First-principles data

We ran rev-vdW-DF2 on the band of the O-H stretch of OH bonded to Si (2 modes per cell) at the reacting site before the step O-H* + O-Ru(C5H5)* → (O)2Ru* + CpH (earlier: RuCp2 binds at O-H and loses Cp as CpH) on amorphous SiO2 with a surface OH density of 4.1 nm⁻² (1.5 nm² cell) (remark: not checked against measurements; one small patch, and a learned potential made the glass) and found that its infrared intensity (per cell, field normal to the surface) is 40 km/mol.